1. ZnInAlTe3Se (space group P1), (001) surface, ending in half a plane of In over 2 Te and, on the other side, ending in half a plane of In over Te: r²SCAN+rVV10 average surface formation energy 0.62 J/m2, energy of the lowest unoccupied surface state below the CBM 0.53 eV, average of the principal surface stresses (mean of both faces, tension positive) 1.2 N/m
2. CuGe2As3 (space group Imm2), (011) surface, ending in half a plane of Cu over As: r²SCAN average surface formation energy 0.82 J/m2, average of the principal surface stresses (mean of both faces, tension positive) 2.1 N/m
3. SmRu2 (10-11) (space group P63/mmc), terminated by Ru over SmRu and, on the other side, terminated by SmRu over Sm: r²SCAN average surface formation energy 1.92 J/m2, average of the principal surface stresses (mean of both faces, tension positive) 3.1 N/m
4. Sr2PdCuGa4 (space group Amm2), (100) surface, ending in Ga over SrCu and, on the other side, ending in Ga over SrPd: r²SCAN average surface formation energy 0.97 J/m2, average of the principal surface stresses (mean of both faces, tension positive) -0.3 N/m
5. Li9Al4Sn5 (space group P-3m1), (10-11) surface, ending in Sn over Li and, on the other side, ending in Li over Li and LiSn: r²SCAN average surface formation energy 0.54 J/m2, average of the principal surface stresses (mean of both faces, tension positive) 1.7 N/m
6. ZrIn (1 0 0) (space group P4/mmm), terminated by In over Zr and, on the other side, terminated by Zr over In: r²SCAN average surface formation energy 1.68 J/m2, average of the principal surface stresses (mean of both faces, tension positive) 0.9 N/m
7. Ca4Ag3Sn (0001) (space group R-3m), terminated by Ag over Ca, Ag, Ca and Sn and, on the other side, terminated by Ca over Ag, Ca and Sn: r²SCAN average surface formation energy 0.75 J/m2, average of the principal surface stresses (mean of both faces, tension positive) 0.5 N/m
8. Cu2HgGeTeSe3 (1 1 -1) (space group Cm), terminated by a half layer of Hg over Se: r²SCAN+rVV10 average surface formation energy 0.51 J/m2, average of the principal surface stresses (mean of both faces, tension positive) -0.3 N/m
9. Heusler ScPd2Sn (1 0 0), terminated by 2 Pd over ScSn and, on the other side, terminated by ScSn over 2 Pd: r²SCAN average surface formation energy 1.43 J/m2, average of the principal surface stresses (mean of both faces, tension positive) 1.9 N/m
10. A15 Mo3Ir (1 1 1), terminated by 3 Mo over Ir and, on the other side, terminated by Ir over 3 Mo: r²SCAN average surface formation energy 3.09 J/m2, average of the principal surface stresses (mean of both faces, tension positive) 0.8 N/m
11. Ba3Mn2IrO9 (10-14) (space group R-3m), terminated by Mn2O2 over 2 O and, on the other side, terminated by 2 O over Ba: r²SCAN average surface formation energy 0.99 J/m2, average of the principal surface stresses (mean of both faces, tension positive) 0.2 N/m
12. skutterudite IrP3 (space group Im-3), (110) surface, ending in half a plane of P over 2 P: r²SCAN average surface formation energy 1.82 J/m2, average of the principal surface stresses (mean of both faces, tension positive) 0.5 N/m